First-principles data

WTa2Zr2C5 in Cm, neutral vacant zirconium site (VZr) (site 2 of 2), supercell size: 30 atoms | DFT (r2SCAN) | mean outward NN displacement Δr around the defect: 0.067 Å | largest displacement magnitude among host-lattice atoms: 0.127 Å
AlY4Cl5 in P-1, neutral vacant chlorine site (VCl) (site 3 of 3), supercell size: 30 atoms | DFT (r2SCAN) | mean outward NN displacement Δr around the defect: -0.093 Å | largest displacement magnitude among host-lattice atoms: 0.139 Å
AgSrBaSb in F-43m, neutral strontium on the antimony site (SrSb), supercell size: 32 atoms | DFT (r2SCAN) | mean outward NN displacement Δr around the defect: 0.227 Å | largest displacement magnitude among host-lattice atoms: 0.501 Å
InSc5YN7 in R3m, neutral vacant scandium site (VSc) (site 4 of 5), supercell size: 42 atoms | DFT (r2SCAN) | mean outward NN displacement Δr around the defect: 0.162 Å | largest displacement magnitude among host-lattice atoms: 0.165 Å
MoWSiGe3 in Amm2, neutral silicon on the tungsten site (SiW), supercell size: 36 atoms | DFT (r2SCAN) | mean outward NN displacement Δr around the defect: 0.044 Å | largest displacement magnitude among host-lattice atoms: 0.074 Å
WV6Ge in Pm-3, neutral vanadium on the germanium site, supercell size: 32 atoms | DFT (r2SCAN) | mean outward NN displacement Δr around the defect: -0.004 Å | largest displacement magnitude among host-lattice atoms: 0.017 Å
SnGaMg5 in P4/mmm, neutral vacant magnesium site (VMg) (14-fold site), supercell size: 28 atoms | DFT (r2SCAN) | mean outward NN displacement Δr around the defect: -0.042 Å | largest displacement magnitude among host-lattice atoms: 0.109 Å
Bi2Sr3Se6 in R-3m, neutral vacant selenium site (VSe) (next to 3 Bi and 3 Sr), supercell size: 33 atoms | r²SCAN+D3(BJ) | mean outward NN displacement Δr around the defect: -0.111 Å | largest displacement magnitude among host-lattice atoms: 0.279 Å
Sr2Nb2O7 in C2/m, neutral Sr vacancy, 33-atom cell | hybrid DFT (HSE06) | mean outward NN displacement Δr around the defect: 0.093 Å | largest displacement magnitude among host-lattice atoms: 0.394 Å
HgCdSTe in Pm, neutral tellurium on the sulfur site (TeS) (next to 2 Cd and 2 Hg), supercell size: 24 atoms | DFT (r2SCAN) | mean outward NN displacement Δr around the defect: 0.215 Å | largest displacement magnitude among host-lattice atoms: 0.241 Å
Ga2Cu2ScMg in P-3m1, neutral gallium on the scandium site (GaSc), supercell size: 36 atoms | DFT (r2SCAN) | mean outward NN displacement Δr around the defect: -0.039 Å | largest displacement magnitude among host-lattice atoms: 0.185 Å
In3PAsSb in Pmm2, neutral As-on-P antisite (site 2 of 2), 24-atom cell | DFT (r2SCAN) | mean outward NN displacement Δr around the defect: 0.057 Å | largest displacement magnitude among host-lattice atoms: 0.060 Å
Ti3TaSr4O12 in Im-3m, neutral titanium on the strontium site (TiSr), supercell size: 40 atoms | DFT (r2SCAN) | mean outward NN displacement Δr around the defect: -0.043 Å | largest displacement magnitude among host-lattice atoms: 0.075 Å
PdGeS in Pca21, neutral S-on-Pd antisite, 24-atom cell | DFT (r2SCAN) | mean outward NN displacement Δr around the defect: 0.142 Å | largest displacement magnitude among host-lattice atoms: 0.204 Å
AlGa2InS6 in C2/c, neutral indium on the aluminum site (InAl), supercell size: 40 atoms | DFT (r2SCAN) | mean outward NN displacement Δr around the defect: 0.147 Å | largest displacement magnitude among host-lattice atoms: 0.184 Å
InSr2NaBr6 in R3, neutral vacant strontium site (VSr) (site 2 of 2), supercell size: 30 atoms | DFT (r2SCAN) | mean outward NN displacement Δr around the defect: 0.065 Å | largest displacement magnitude among host-lattice atoms: 2.302 Å
Al3Ga4P2As5 in Cm, neutral vacant arsenic site (VAs) (site 5 of 5), supercell size: 42 atoms | hybrid DFT (HSE06) | mean outward NN displacement Δr around the defect: -0.184 Å | largest displacement magnitude among host-lattice atoms: 0.447 Å
GaNiY in Pnma, neutral vacant gallium site (VGa), supercell size: 24 atoms | DFT (r2SCAN) | mean outward NN displacement Δr around the defect: 0.150 Å | largest displacement magnitude among host-lattice atoms: 0.246 Å
VTi4ZrN6 in P1, neutral vacant titanium site (Va_Ti) (site 4 of 4), supercell size: 36 atoms | DFT (r2SCAN) | mean outward NN displacement Δr around the defect: 0.071 Å | largest displacement magnitude among host-lattice atoms: 0.203 Å
InLaSr2Te4 in P2/m, neutral vacant tellurium site (VTe) (next to 1 In, 2 La and 3 Sr), supercell size: 32 atoms | DFT (r2SCAN) | mean outward NN displacement Δr around the defect: -0.049 Å | largest displacement magnitude among host-lattice atoms: 0.700 Å
Chevrel-phase Mo6YSe8, neutral vacant molybdenum site (VMo), supercell size: 30 atoms | DFT (r2SCAN) | mean outward NN displacement Δr around the defect: -0.035 Å | largest displacement magnitude among host-lattice atoms: 0.389 Å
Ce4Rh12Si in Im-3m, neutral Ce vacancy, 34-atom cell | DFT (r2SCAN) | mean outward NN displacement Δr around the defect: -0.044 Å | largest displacement magnitude among host-lattice atoms: 0.139 Å
In2NP in Cm, neutral P vacancy (site 2 of 3), 36-atom cell | DFT (r2SCAN) | mean outward NN displacement Δr around the defect: -0.141 Å | largest displacement magnitude among host-lattice atoms: 0.441 Å
Sc5SbTe5 in P-1, neutral Te vacancy (site 3 of 3), 33-atom cell | DFT (r2SCAN) | mean outward NN displacement Δr around the defect: 0.029 Å | largest displacement magnitude among host-lattice atoms: 0.087 Å
Zn4S3Te in R3m, neutral vacant zinc site (VZn) (site 1 of 4), supercell size: 32 atoms | DFT (r2SCAN) | mean outward NN displacement Δr around the defect: -0.087 Å | largest displacement magnitude among host-lattice atoms: 0.254 Å
Cd3Pb4S7 in Cm, neutral cadmium on the lead site (CdPb) (site 3 of 4), supercell size: 42 atoms | DFT (r2SCAN) | mean outward NN displacement Δr around the defect: -0.166 Å | largest displacement magnitude among host-lattice atoms: 0.172 Å
PtHf2S6 in P-3m1, neutral hafnium on the platinum site (HfPt), supercell size: 36 atoms | r²SCAN+D3(BJ) | mean outward NN displacement Δr around the defect: 0.160 Å | largest displacement magnitude among host-lattice atoms: 0.167 Å
ZnCuHfMg in F-43m, neutral zinc on the magnesium site (ZnMg), supercell size: 32 atoms | DFT (r2SCAN) | mean outward NN displacement Δr around the defect: -0.034 Å | largest displacement magnitude among host-lattice atoms: 0.035 Å
Sn3Ge7Si2 in C2, neutral vacant germanium site (VGe) (site 4 of 6), supercell size: 36 atoms | DFT (r2SCAN) | mean outward NN displacement Δr around the defect: -0.498 Å | largest displacement magnitude among host-lattice atoms: 2.150 Å
InNbHf in I4mm, neutral hafnium on the indium site (HfIn), supercell size: 27 atoms | DFT (r2SCAN) (remark: doubtful: the result may have an error that comes from the set-up or the analysis) | mean outward NN displacement Δr around the defect: -0.018 Å
Ta2TiZrSi8 in Amm2, neutral zirconium on the tantalum site (ZrTa), supercell size: 36 atoms | DFT (r2SCAN) | mean outward NN displacement Δr around the defect: 0.029 Å | largest displacement magnitude among host-lattice atoms: 0.049 Å
As8Te3 in C2/m, neutral vacant arsenic site (VAs) (site 3 of 4), supercell size: 33 atoms | r²SCAN+D3(BJ) | mean outward NN displacement Δr around the defect: -0.011 Å | largest displacement magnitude among host-lattice atoms: 0.331 Å